According to r2SCAN meta-GGA, a defect pair of zirconium on the silicon site and a native oxygen interstitial in alpha-quartz SiO<sub>2</sub> (P3<sub>2</sub>21, trigonal) (charge state 0) has a Q_O (Bader, single atom at r = 1.0 Å from the defect centre) of -0.61 e, a Q_O (Bader, single atom at r = 1.6 Å from the defect centre) of -0.89 e, a Q_O (Bader, single atom at r = 2.2 Å from the defect centre) of -1.43 e, an avg. Bader charge (2 O sites, 2.6 Å from defect center) of -1.45 e, a Q_Si (Bader, single atom at r = 2.7 Å from the defect centre) of 3.22 e and a Q_Si (Bader, single atom at r = 2.9 Å from the defect centre) of 3.22 e.